Experimentally, CaF6Si (phase not stated) has a density of 2.66 g/cm³ (291 K).
Task: estimate the DFT-r2SCAN result for CaF<sub>6</sub>Si (R-3).
Answer: mass density 2.80 g cm⁻³, energy above the lowest-energy combination of other phases -65 meV per atom and cohesive energy 5.27 eV/atom

Task: estimate the r²SCAN+rVV10 result for C<sub>6</sub>I<sub>2</sub>Se<sub>2</sub>Sr<sub>3</sub> (P-3m1).
Answer: mass density 4.17 g cm⁻³, cohesive energy 5.79 eV/atom and electronic DOS g(E<sub>F</sub>) 0.001 per eV per atom

Q: What does vdW-DF-cx give for InLiP<sub>2</sub>Se<sub>6</sub> (C2)?
A: The mass density is 4.56 g cm⁻³ and the energy above the lowest-energy combination of other phases is -58 meV per atom.

Task: estimate the r²SCAN+D4 result for (PCl4)(SO3Cl) (R3).
Answer: mass density 2.00 g cm⁻³ and energy above the lowest-energy combination of other phases 85 meV per atom

Q: What does DFT-r2SCAN give for AgCu<sub>4</sub>Lu (F-43m)?
A: The mass density is 10.32 g cm⁻³, the energy above the lowest-energy combination of other phases is -51 meV per atom, the cohesive energy is 4.03 eV/atom and the electronic DOS g(E<sub>F</sub>) is 0.56 per eV per atom.

Task: estimate the DFT-r2SCAN result for LuO<sub>6</sub>TaTh (P-6).
Answer: mass density 11.52 g cm⁻³, energy above the lowest-energy combination of other phases 289 meV per atom and cohesive energy 7.38 eV/atom

Task: estimate the DFT-r2SCAN result for CsF<sub>4</sub>Fe (I4<sub>1</sub>/a).
Answer: mass density 3.58 g cm⁻³, energy above the lowest-energy combination of other phases 94 meV per atom and cohesive energy 4.22 eV/atom

Task: estimate the r²SCAN+rVV10 result for Co<sub>2</sub>O<sub>5</sub>P (C2/c).
Answer: mass density 4.48 g cm⁻³ and cohesive energy 5.28 eV/atom

Q: What does DFT-r2SCAN give for HfSeTe (P3m1)?
A: The mass density is 7.23 g cm⁻³ and the energy above the lowest-energy combination of other phases is 8 meV per atom.

Q: What does DFT-r2SCAN give for GeTiZr (P4/nmm)?
A: The mass density is 6.42 g cm⁻³, the cohesive energy is 5.58 eV/atom and the electronic DOS g(E<sub>F</sub>) is 0.52 per eV per atom.

Task: estimate the r²SCAN+rVV10 result for CsGdSe2 (R-3m).
Answer: mass density 5.70 g cm⁻³ and cohesive energy 4.63 eV/atom

In experiments on CCaN2 (R-3m), the density is 2.29 g/cm³ (hexagonal, 298 K).
Task: estimate the DFT-PBE result for CCaN<sub>2</sub> (R-3m).
Answer: mass density 2.24 g cm⁻³, energy above the lowest-energy combination of other phases -405 meV per atom and cohesive energy 5.96 eV/atom